Compound & Space group & Case & Method & Remark & Result \\
\hline
TaLaN$_{3}$ & P2$_{1}$/c & - & DFT (r2SCAN) & - & lattice thermal conductivity in its best direction at 300 K by the Boltzmann equation in r2SCAN 6.78 W/(m K) \\
InPt$_{2}$Sr$_{2}$ & C2/c & - & r2SCAN, for the best-conducting or the mean polarisation & above a zero of ε1 at 0.30 eV that is too damped to count & energy of the lowest plasmon for the best-conducting or the mean polarisation 10.37 eV \\
InKTe$_{2}$ & I4/mcm & - & Boltzmann equation in r2SCAN+rVV10 & - & share of the lattice thermal conductivity that is tunnelling between modes at 300 K by the Boltzmann equation in r2SCAN 3.36 %; ratio of the best direction's lattice thermal conductivity to the worst's at 300 K by the Boltzmann equation in r2SCAN 2.82; lattice thermal conductivity in its worst direction at 300 K by the Boltzmann equation in r2SCAN 1.10 W/(m K); mean width of the phonons, as a share of their frequency, at 300 K by the Boltzmann equation in r2SCAN 2.38 %; mean lattice thermal conductivity at 300 K by the Boltzmann equation in r2SCAN 1.76 W/(m K) \\
GaBiSe$_{3}$ & P2$_{1}$/m & - & hybrid DFT (HSE06) & - & calculated band gap 1.47 eV \\
MoLuO$_{4}$ & P$\bar{1}$ & - & an optimally tuned hybrid (PBE-based) & - & tuned share of exact exchange at short range 24.8 %; spread of the Wannier function that it's tuned on 4.99 Å² \\
Zr5N6 & C2/m & - & DFT (PBEsol) & - & energy of formation -1.76 eV per atom \\
AlMoZr & Imma & - & DFT (r2SCAN) & - & energy of formation -0.36 eV per atom \\
BaCr$_{3}$P$_{4}$O$_{14}$ & P2$_{1}$/c & - & r2SCAN+U & - & largest atomic moment 3.15 μB; magnetisation 0.00 T; lead of parallel spins over the best other order -7 meV per magnetic atom \\
SnBa$_{3}$N & P2$_{1}$/c & temperature: 300 & Boltzmann equation in the hybrid HSE06 & k-mesh untested & mean lattice thermal conductivity at 300 K by the Boltzmann equation in HSE06 0.83 W/(m K); lattice thermal conductivity in HSE06 at 300 K in the worst direction 0.69 W/(m K); ratio of the lattice thermal conductivity in HSE06 at 300 K in the best direction to that in the worst 1.48 \\
As$_{2}$Se$_{2}$S & C2/m & (201) slab & r2SCAN+rVV10 & - & surface energy 0.20 J/m² \\
Lu2HgO4 & C2/m & - & DFT (r2SCAN) & - & energy of formation -2.85 eV per atom \\
Sc2InN & P63/mmc & - & DFT (r2SCAN) & - & spin polarisation of the current, negative for the minority spin 0.00 %; lowest plasma frequency of any direction 1.88 eV; highest plasma frequency of any direction 5.01 eV; resistivity times mean free path 13.6 10⁻¹⁶ Ω m²; resistivity times mean free path, along the best axis 9.9 10⁻¹⁶ Ω m²; resistivity times mean free path, along the worst axis 54.0 10⁻¹⁶ Ω m² \\
In$_{2}$Fe$_{8}$Si & C2/m & - & DFT (r2SCAN) & - & bulk modulus 142 GPa \\
NaTlO2 & R-3m & no spin & r2SCAN+U & - & volume 13.4 Å³ per atom \\
Ta$_{7}$LuO$_{19}$ & P$\bar{6}$c2 & - & r2SCAN+rVV10 & - & net moment 0.00 μB per atom \\
La$_{4}$SiO$_{2}$ & Cmcm & - & DFT (r2SCAN) & - & calculated band gap 0.00 eV \\
Tl$_{3}$NaTe$_{2}$ & C2/m & - & hybrid DFT (HSE06) & - & calculated band gap 0.87 eV \\
Zr$_{3}$NaN$_{4}$ & Pm$\bar{3}$m & spin-orbit: if heavy & anisotropic Eliashberg theory in r2SCAN & - & superconducting temperature by anisotropic Eliashberg theory in r2SCAN, with any correction for spin-orbit coupling 2.5 K \\
Y$_{6}$C$_{3}$Te$_{2}$ & R$\bar{3}$m & - & DFT (r2SCAN) & the magnetic order is undecided & net moment 0.03 μB per atom \\
GaCdLiS$_{3}$ & Cm & (112) slab & DFT (r2SCAN) & - & surface energy 0.55 J/m² \\
Y$_{3}$AsSe$_{2}$ & Immm & - & DFT (r2SCAN) & - & density 5.72 g/cm³; energy above competing phases -1 meV/atom; cohesive energy 5.39 eV/atom; states at Fermi level 0.39 per eV per atom \\
Ga$_{2}$Mg$_{2}$S$_{5}$ & P$\bar{3}$m1 & - & hybrid DFT (HSE06) & - & calculated least direct gap 2.37 eV \\
FeSr$_{4}$O$_{6}$ & R$\bar{3}$c & (10$\bar{1}$1) slab & DFT (r2SCAN) & - & surface energy 0.88 J/m² \\
GaBe$_{2}$CuTe$_{4}$ & I$\bar{4}$2m & temperature: 300, mass of: Be, mass: 65.4 & Boltzmann equation in r2SCAN, with Be's mass set to 65.4 & - & mean lattice thermal conductivity at 300 K by the Boltzmann equation in r2SCAN, with one element's mass changed 16.03 W/(m K); lattice thermal conductivity in its best direction at 300 K by the Boltzmann equation in r2SCAN, with one element's mass changed 16.75 W/(m K); lattice thermal conductivity in its worst direction at 300 K by the Boltzmann equation in r2SCAN, with one element's mass changed 14.60 W/(m K); ratio of the best direction's lattice thermal conductivity to the worst's at 300 K by the Boltzmann equation in r2SCAN, with one element's mass changed 1.15; mean lattice thermal conductivity with one isotope of each element at 300 K by the Boltzmann equation in r2SCAN, with one element's mass changed 16.57 W/(m K); mean width of the phonons, as a share of their frequency, at 300 K by the Boltzmann equation in r2SCAN, with one element's mass changed 0.60 % \\
PtZrGe & Pnma & - & HSEsol & - & net moment 0.00 μB per atom \\
Al$_{3}$Ni$_{2}$Li$_{3}$ & P$\bar{6}$2m & (11$\bar{2}$1) slab & DFT (r2SCAN) & - & surface energy 1.27 J/m² \\
MoSrBa$_{2}$O$_{6}$ & P2$_{1}$/c & - & DFT (r2SCAN) & - & shear modulus 37 GPa; Young's modulus 101 GPa \\
MoV$_{3}$O$_{6}$ & R32 & - & r2SCAN+U+rVV10 & - & largest longitudinal piezoelectric stress coefficient 0.02 C/m²; largest longitudinal piezoelectric strain coefficient 0.054 pC/N; largest piezoelectric shear coefficient 0.8 pC/N; hydrostatic piezoelectric coefficient 0.0 pC/N; largest transverse coefficient e31,f of a clamped film 0.10 C/m² \\
GaZr$_{3}$N & Cmcm & - & phonons alone in r2SCAN, at 300 K & - & mean free path of electrons at 300 K in r2SCAN, with any correction for spin-orbit coupling 4.7 nm; phonon-limited resistivity at 300 K 33.34 μΩ cm \\
Ta$_{3}$Si$_{2}$ & P4/mbm & - & DFT (r2SCAN) & - & width of the hyperbolic range of photon energy 0.00 eV; chroma C* 6; lightness L* 78; redness a* -1; yellowness b* 6; least plasma energy over polarisations 3.03 eV \\
ZnBeS2 & I-42d & - & hybrid DFT (HSE06) & - & net moment 0.00 μB per atom \\
V$_{2}$SrO$_{6}$ & Pnma & - & r2SCAN+U & - & bulk modulus 84 GPa \\